DFT results

LaIr2Zn2B in P4/mmm
functional: LDA
electronic density of states near the Fermi level (within about 0.4 eV): 0.289 states/eV per atom

BaPt4Pd8 in C2/m, neutral Ar interstitial, 26-atom cell
functional: HSE06
electronic density of states near the Fermi level (within about 0.4 eV): 0.769 states/eV per atom

tetragonal LiVO2 in I4_1/amd, neutral Li on the vanadium site, 32-atom supercell
functional: r2SCAN
remark: doubtful: the run may have ended in a false, metastable or unconverged electronic or spin state
electronic density of states near the Fermi level (within about 0.4 eV): 0.409 states/eV per atom
spin polarization near the Fermi level: 4.22 %
cell spin magnetic moment: 1.781 Bohr magnetons
maximum site-projected spin moment: 1.520 Bohr magnetons

orthorhombic Mg2Au in Pnma
functional: PBEsol
electronic density of states near the Fermi level (within about 0.4 eV): 0.334 states/eV per atom

rhombohedral Pd3Au2In2 in R-3m, neutral vacancy on the In sublattice, 28-atom supercell
functional: PBEsol
electronic density of states near the Fermi level (within about 0.4 eV): 0.399 states/eV per atom

CaMg8Y3 in P3m1, neutral C interstitial, 36-atom cell
functional: LDA
electronic density of states near the Fermi level (within about 0.4 eV): 0.909 states/eV per atom

trigonal Sc3PtAu2In3 in P31m, substitutional Cd impurity at the Au site, 1 in every 6 substituted
functional: HSE06
electronic density of states near the Fermi level (within about 0.4 eV): 0.302 states/eV per atom

cubic SrAu4Sb in F-43m, neutral B interstitial, 24-atom supercell
functional: LDA
electronic density of states near the Fermi level (within about 0.4 eV): 0.294 states/eV per atom

tetragonal Pt4Cu3 in I4/mmm, substitutional Ni impurity at the Pt site (site 1 of 2), 1 in every 20 substituted
functional: r2SCAN+SOC
electronic density of states near the Fermi level (within about 0.4 eV): 0.834 states/eV per atom

monoclinic Pd4CuIn in C2/m, substitutional Zn impurity at the Pd site (next to 2 Cu, 3 In and 7 Pd), 1 in every 24 substituted
functional: HSE06
electronic density of states near the Fermi level (within about 0.4 eV): 0.277 states/eV per atom

orthorhombic NiCu11Sn4 in Pmm2, neutral C interstitial, 32-atom supercell
functional: rMS-RPBEl
electronic density of states near the Fermi level (within about 0.4 eV): 0.270 states/eV per atom

tetragonal NbSi4C5 in I-4m2, neutral vacancy on the Si sublattice (site 2 of 2), 50-atom supercell
functional: PBEsol
remark: doubtful: the cell isn't fully relaxed
electronic density of states near the Fermi level (within about 0.4 eV): 0.231 states/eV per atom